## low-density amorphous InGaZnO4 (5.53 g/cm³), Zn atom (neighbours O at 1.90, 1.94 and 2.23 Å; H at 1.60 Å; nearest metal Zn at 2.84 Å; 1.6 Å from the defect) at interstitial H (charge -1; as H on metal; nearest metals Zn at 1.6 Å, Zn at 2.0 Å, Zn at 2.6 Å, Ga at 3.1 Å and Ga at 3.2 Å)
LAK ΔSCF on r2SCAN geometries results
remark: not checked against measurements; a learned potential made the glass; usually not the lowest form at this charge; without the cell's charged background, about 0.2 eV higher per unit of positive charge
core-level Zn 2p binding-energy shift (relative to its element's mean in the defect-free film): -0.39 eV

## amorphous 4:2:3 indium-gallium-zinc oxide, Zn atom (neighbours O at 1.99, 2.00, 2.04 and 2.06 Å; nearest metal Zn at 3.05 Å; 3.54 Å from the defect) at interstitial H (charge +1; as a hydroxyl; nearest metals Zn at 2.5 Å, In at 2.6 Å, Ga at 2.6 Å, In at 3.3 Å and Ga at 3.4 Å)
LAK ΔSCF on r2SCAN geometries results
remark: not checked against measurements; a learned potential made the glass; includes a lasting rearrangement of the glass; without the cell's charged background, about 0.2 eV higher per unit of positive charge
core-level Zn 2p binding-energy shift (relative to its element's mean in the defect-free film): 0.29 eV

## amorphous InZnO_x (In/Zn = 1/2), Zn atom (neighbours O at 1.90, 1.91 and 1.92 Å; nearest metal Zn at 2.92 Å), defect-free, melt-quenched sample 2
LAK ΔSCF on r2SCAN geometries results
remark: not checked against measurements; a learned potential made the glass
core-level Zn 2p binding-energy shift (relative to its element's mean in the defect-free film): 0.64 eV

## amorphous InZnO_x (In/Zn = 1/1), Zn atom (neighbours O at 2.04, 2.04, 2.04, 2.08 and 2.15 Å; nearest metal In at 2.99 Å), defect-free, melt-quenched sample 3
HSE06 ΔSCF on r2SCAN geometries results
remark: not checked against measurements; a learned potential made the glass
core-level Zn 2p binding-energy shift (relative to its element's mean in the defect-free film): -0.08 eV

## amorphous 1:1:4 indium-gallium-zinc oxide, Zn atom (with a share of the trapped electrons; neighbours O at 1.99, 1.99 and 2.17 Å; nearest metal Ga at 2.51 Å; 1.54 Å from the defect) at an O vacancy (charge 0; the missing O was bonded to 1 Ga and 2 Zn; nearest metals Zn at 1.5 Å, Ga at 1.6 Å, Zn at 1.8 Å, Zn at 3.4 Å and In at 3.6 Å)
r2SCAN ΔSCF results
remark: not checked against measurements; a learned potential made the glass
core-level Zn 2p binding-energy shift (relative to its element's mean in the defect-free film): 0.17 eV

## amorphous 5:1:6 indium-gallium-zinc oxide, Zn atom (neighbours O at 1.95, 1.99, 2.01 and 2.06 Å; H at 1.86 Å; nearest metal Zn at 2.85 Å; 1.86 Å from the defect) at interstitial H (charge -1; as H on metal; nearest metals Zn at 1.9 Å, In at 2.0 Å, In at 2.2 Å, Zn at 3.2 Å and Ga at 3.3 Å)
HSE06 ΔSCF on r2SCAN geometries results
remark: not checked against measurements; a learned potential made the glass; usually not the lowest form at this charge; without the cell's charged background, about 0.2 eV higher per unit of positive charge
core-level Zn 2p binding-energy shift (relative to its element's mean in the defect-free film): -0.18 eV

## model 2 of an amorphous SiO2 film on amorphous InGaZnO4, Zn atom (bonded to 3 O at 1.94 to 2.08 Å and 1 N at 2.07 Å; bonded to the added N; 1.4 Å into the amorphous InGaZnO4 from the interface) at N on O's site with added H (charge +4; spin moment 2 μB; 2.6 Å into the amorphous InGaZnO4 from the interface) in a stack
HSE06 ΔSCF results
remark: atoms' shifts narrowly missed their lab check; one small model of the interface; the mean of any spin-split line; includes a wider rearrangement of the stack
core-level Zn 2p binding-energy shift (relative to the same atom without the defect): 1.47 eV

## amorphous In-Ga-Zn oxide (In:Ga:Zn = 1:3:6), metal with a share of the trapped electrons at an O vacancy (charge 0)
r2SCAN ΔSCF results
remark: not checked against measurements; a learned potential made the glass; some sites include a lasting rearrangement of the glass
core-level Zn 2p binding-energy shift (relative to its element's mean in the defect-free film, mean over 8 sites where that is Zn): 0.15 eV
core-level Zn 2p binding-energy shift (relative to its element's mean in the defect-free film, lowest of 8 sites where that is Zn): -0.16 eV
core-level Zn 2p binding-energy shift (relative to its element's mean in the defect-free film, highest of 8 sites where that is Zn): 0.37 eV
scatter (1σ) of the core-level Zn 2p binding-energy shift (over 8 sites where that is Zn): 0.20 eV

## zinc oxide, K at the Zn position, charge -1, atom: Zn with 4 O at 1.98 to 2.04 Å, 5.0 Å from the defect
r2SCAN ΔSCF results
remark: such values missed their lab check, which had only other elements
core-level Zn 2p binding-energy shift (relative to the perfect crystal): -0.40 eV
initial-state part of the Zn 2p shift (relative to the perfect crystal): -0.48 eV
final-state (screening) part of the Zn 2p shift (relative to the perfect crystal): 0.08 eV

## amorphous InZnO_x (In/Zn = 1/5), Zn atom (with a share of the trapped electrons; neighbours O at 2.01, 2.02 and 2.11 Å; nearest metal Zn at 2.54 Å; 2.5 Å from the defect) at an O vacancy holding one H (charge -1; as H on metal; the missing O was bonded to 1 In and 3 Zn; nearest metals Zn at 1.8 Å, Zn at 2.2 Å, In at 2.3 Å, Zn at 2.5 Å and Zn at 3.1 Å)
HSE06 ΔSCF on r2SCAN geometries results
remark: not checked against measurements; a learned potential made the glass; it may ionize in a larger cell; metals trap two of the electrons, and in HSE06 such forms are almost never as stable as charge +1; without the cell's charged background, about 0.2 eV higher per unit of positive charge
core-level Zn 2p binding-energy shift (relative to its element's mean in the defect-free film): -0.15 eV

## amorphous InZnO_x (In/Zn = 1/3), Zn atom (neighbours O at 1.93, 1.94 and 2.04 Å; H at 1.59 Å; nearest metal Zn at 2.64 Å; 1.59 Å from the defect) at an O vacancy holding two H (charge 0; as two H on metals; the missing O was bonded to 2 In and 2 Zn; nearest metals Zn at 1.9 Å, Zn at 2.3 Å, In at 2.4 Å, In at 2.6 Å and Zn at 2.7 Å)
HSE06 ΔSCF on r2SCAN geometries results
remark: not checked against measurements; a learned potential made the glass; includes a lasting rearrangement of the glass
core-level Zn 2p binding-energy shift (relative to its element's mean in the defect-free film): 0.14 eV

## amorphous 2:2:1 indium-gallium-zinc oxide, Zn atom (neighbours O at 1.90, 2.02, 2.07 and 2.11 Å; nearest metal In at 3.07 Å; 3.83 Å from the defect) at interstitial H (charge +1; as a hydroxyl; nearest metals Ga at 2.2 Å, Ga at 2.5 Å, Ga at 2.7 Å, In at 2.8 Å and Ga at 3.3 Å)
r2SCAN ΔSCF results
remark: not checked against measurements; a learned potential made the glass; without the cell's charged background, about 0.2 eV higher per unit of positive charge
core-level Zn 2p binding-energy shift (relative to its element's mean in the defect-free film): 0.11 eV

## amorphous In-Ga-Zn oxide (In:Ga:Zn = 1:3:2), Zn atom (neighbours O at 1.96, 2.00 and 2.00 Å; H at 1.69 and 2.07 Å; nearest metal Ga at 2.94 Å; 1.69 Å from the defect) at an O vacancy holding two H (charge 0; as two H on metals; the missing O was bonded to 1 In, 1 Ga and 2 Zn; nearest metals Zn at 1.7 Å, Ga at 1.9 Å, Zn at 2.3 Å, In at 2.4 Å and Zn at 3.5 Å)
HSE06 ΔSCF on r2SCAN geometries results
remark: not checked against measurements; a learned potential made the glass
core-level Zn 2p binding-energy shift (relative to its element's mean in the defect-free film): -0.04 eV

## amorphous GaZnO_x (Ga/Zn = 2/1), Zn atom (neighbours O at 1.91, 1.93, 2.06 and 2.11 Å; nearest metal Zn at 2.74 Å; 3.86 Å from the defect) at an O vacancy (charge +2; the missing O was bonded to 1 Ga and 2 Zn; nearest metals Ga at 1.9 Å, Zn at 2.9 Å, Ga at 2.9 Å, Zn at 3.0 Å and Zn at 3.1 Å)
r2SCAN ΔSCF results
remark: not checked against measurements; a learned potential made the glass; without the cell's charged background, about 0.2 eV higher per unit of positive charge
core-level Zn 2p binding-energy shift (relative to its element's mean in the defect-free film): 0.20 eV

## amorphous GaZnO_x (Ga/Zn = 1/5), metal atom (of those within 4 Å) whose 1s level changes most at interstitial H (charge +1)
LAK ΔSCF on r2SCAN geometries results
remark: not checked against measurements; a learned potential made the glass; without the cell's charged background, about 0.2 eV higher per unit of positive charge; some sites include a lasting rearrangement of the glass
core-level Zn 2p binding-energy shift (relative to its element's mean in the defect-free film, mean over 6 sites where that is Zn): 0.22 eV
core-level Zn 2p binding-energy shift (relative to its element's mean in the defect-free film, lowest of 6 sites where that is Zn): -0.14 eV
core-level Zn 2p binding-energy shift (relative to its element's mean in the defect-free film, highest of 6 sites where that is Zn): 0.69 eV

## amorphous Al2O3 on amorphous InGaZn4O7, Zn atom (bonded to 3 O at 1.86 to 1.93 Å; 3.3 Å from the defect's centre; 1.6 Å into the amorphous InGaZn4O7 from the interface) at an O vacancy with 2 N in place of 2 O beside it (charge 0; 1.3 Å into the amorphous Al2O3 from the interface) in a stack
HSE06 ΔSCF results
remark: atoms' shifts narrowly missed their lab check; one small model of the interface; includes a wider rearrangement of the stack; atoms move off their sites
core-level Zn 2p binding-energy shift (relative to the same atom without the defect): 0.36 eV

## amorphous In-Ga-Zn oxide (In:Ga:Zn = 5:1:3), Zn atom (neighbours O at 1.93, 1.96, 1.99 and 2.00 Å; nearest metal Zn at 2.94 Å; 2.61 Å from the defect) at interstitial H (charge +1; as a hydroxyl; nearest metals Zn at 2.6 Å, In at 2.8 Å, Zn at 2.8 Å, In at 2.9 Å and Ga at 3.0 Å)
LAK ΔSCF on r2SCAN geometries results
remark: not checked against measurements; a learned potential made the glass; includes a lasting rearrangement of the glass; without the cell's charged background, about 0.2 eV higher per unit of positive charge
core-level Zn 2p binding-energy shift (relative to its element's mean in the defect-free film): 0.15 eV